DFT results

crystal; symmetry; system; theory; remark; result
gaseous VO2F; -; name: fluorodioxovanadium; ωB97M-V//ωB97X-D3(BJ); not checked against measurements; AEA 2.96 eV
Hf6PtAl2; P-62m; r2SCAN-relaxed structure; DFT (PBEsol); -; "specific Sharvin conductance, (0001) plane 0.889 ×10¹⁵ S/m²; specific Sharvin conductance, (10-10) plane 0.281 ×10¹⁵ S/m²; specific Sharvin conductance, (11-20) plane 0.281 ×10¹⁵ S/m²; specific Sharvin conductance, (10-11) plane 0.821 ×10¹⁵ S/m²"
amorphous-phase HfAl2O5; -; reaction Al-O + NH3 → Al-NH2 + H-O of one molecule with one Al-O bond, one bond chosen as representative, 1.85 Å long, coordination 5 O at the attacked Al and 3 Al at the leaving O, angles to the bond at that O 100° and 131°; transition-state theory on r²SCAN+rVV10; "not checked against measurements; a learned potential made the glass; other bonds change too; includes the molecule's move from another atom, where it may react more easily; rough, as the saddle's unstable mode wasn't resolved; no tunnelling or back reaction"; "base-10 logarithm of the ZPE-inclusive rate prefactor in s⁻¹ at 25 °C 13.4; base-10 logarithm of the ZPE-inclusive rate prefactor in s⁻¹ at 400 °C 13.4; base-10 logarithm of the ZPE-inclusive rate prefactor in s⁻¹ at 900 °C 13.4"
wurtzite zinc(II) oxide; -; Cu dopant on a Zn site adjacent to a N dopant on an O site (Cu(Zn)–N(O)), charge +2, spin 1, about Cs symmetry, nucleus: Cu with 2 O at 1.85 Å and 1 N at 1.87 Å, part of the defect, 1.87 Å from the atom with the most spin; r²SCAN on HSE06 geometries; -; spin density integrated over the atom's Voronoi cell 0.481 electrons
gaseous CH3CHF2; -; name: 1,1-difluoroethane; B2GP-PLYP-D3(BJ)//ωB97X-D3(BJ); -; "vertical IP 12.61 eV; adiabatic ionization potential 11.60 eV"
cyclo-CH(O)CH2CH2CHCHCH2CH2CH adsorbed on Rh(211); -; -; rev-vdW-DF2; -; "minimum adsorbate–surface O–Rh distance 1.94 Å; minimum adsorbate–surface C–Rh distance 2.15 Å; minimum adsorbate–surface H–Rh distance 1.91 Å; adsorbate O–C bond length 1.41 Å; length of the longest C-C bond within the adsorbed species 1.54 Å; adsorbate C–H bond length 1.15 Å"
amorphous In-Ga-Zn oxide (In:Ga:Zn = 2:2:1); -; O atom (bonded to 3 In and 1 Zn at 2.10 to 2.19 Å), defect-free, quenched sample 8; r²SCAN with semicore states; "such values missed their lab check; a learned potential made the glass"; nuclear quadrupole coupling constant C_Q of ¹⁷O 1.45 MHz
Si (001) (2×1 phase, H-capped elsewhere); -; "band of the Ge-H stretch of GeH bonded to Cl and two Si (one mode per cell) at the reacting site before the step Cl* + H* → HCl(g) (with one atom from each of two neighbouring top atoms that aren't dimerised (GeH-Cl and GeH-H); each site atom also has an outer H), simulation cell of 2.4 nm²"; DFT (PBEsol); "not checked against measurements; rough, from few k-points"; IR intensity per cell summed over both in-plane directions 410 km/mol
CsCl-type RuAl Σ3 (111)[1-10] symmetric tilt boundary with S replacing Ru; -; with 1.62 solute atoms per square nanometre; RPBE; not checked against measurements; segregation energy at the most favourable site relative to the corresponding bulk RuAl site, negative if bound -1.17 eV
bare tetragonal SrTiO3(001), TiO2-ended; -; "surface Ti atom (bonded to 5 O; 0.1 Å below the surface's top heavy atom; one of 8 alike)"; HSE06 ΔSCF on r²SCAN+rVV10 geometries; "its lab check passed, but had no case like this; the real surface's full reconstruction is left out; its calibration, in a metal, may not carry over; less sure for a transition metal in a compound"; Ti 2p3/2 binding energy (referenced to the vacuum level, calibrated to one measured line) 462.04 eV
single Ir adatom at a B-type step on Ir(111) with Ti in every other edge site; -; -; RPBE; "the same calculation in r2SCAN+rVV10 missed its lab check on metal adatoms; the adatom is metastable, as it's lower once it enters or rearranges the surface; the added element's arrangement is assumed"; adsorption energy at the base of the step, with respect to an isolated atom (negative means binding) -5.781 eV
Al at the bcc Mo Σ13 (510)[001] symmetric tilt boundary; -; X_Mo substitutional at the GB, distance to GB plane 3.5 Å, one X atom per 0.76 nm²; r2SCAN meta-GGA; this method missed its lab check; segregation energy relative to a substitutional site in bulk Mo (negative = favorable segregation) 0.14 eV